formula & symmetry & system & theory & remark & result \\
\hline
TaTi2SiC4 & P3m1 & -0.8% uniaxial strain along [0001] & DFT-PBEsol & - & density of states N(E) averaged over approximately E$_F$ ± 0.2 eV 0.281 states/eV per atom; E$_{strained}$ − E$_{unstrained}$ 0.456 meV/atom; stress along the uniaxial loading direction (positive for tension) -1.543 GPa \\
Sc$_3$NiCu$_2$ & P4/mmm & - & AM05 & - & density of states N(E) averaged over approximately E$_F$ ± 0.2 eV 0.741 states/eV per atom \\
HfMnRu$_2$ & P4/mmm & - & hybrid DFT (HSE06) & - & density of states N(E) averaged over approximately E$_F$ ± 0.2 eV 0.385 states/eV per atom; spin polarization around the Fermi energy 35.46 %; largest on-site spin moment 4.157 μ_B \\
TaW$_7$ & P4/mmm & - & vdW-DF-cx & doubtful & density of states N(E) averaged over approximately E$_F$ ± 0.2 eV 0.364 states/eV per atom \\